At the DFT-r2SCAN level, K2LiAg3V2O8 (space group P-4) (+2% biaxial strain in the (001) plane, other dimensions held) shows a hole effective mass m_h* harmonically averaged over directions of 1.699 m_0, a strain energy of 4.985 meV atom⁻¹ and an average in-plane stress (tensile positive) of 2.916 GPa.

At the r2SCAN+rVV10 level, trigonal tungsten ruthenium palladium silicide (W2RuPd2Si4) (space group #156) shows a formation energy from the elements of 0.0 eV/atom.

According to DFT-r2SCAN, tetragonal intermetallic SrHg2Ga2 (space group #129) has a density of states within about 0.2 eV of the Fermi energy of 0.344 states/eV per atom.

At the rVV10 level, triclinic C16Cl8N2 (space group #2) shows a calculated band gap of 1.1 eV.

According to DFT-r2SCAN, orthorhombic intermetallic Cu2Co2In3Sn (space group #25) has a magnetic moment of 0.3 μB per atom.

According to DFT-PBEsol, hexagonal MnGeN2 (space group #194) has a volume per atom of 10 Å^3/atom.

At the DFT-PBEsol level, cubic HfOS (space group #198) (ε_[001] = +1.5%, uniaxial) shows a volume per atom of 15 Å^3/atom.

At the PBE0-1/3 level, orthorhombic zinc platinum oxide (Zn2PtO4) (space group #65) shows a calculated band gap of 4.7 eV.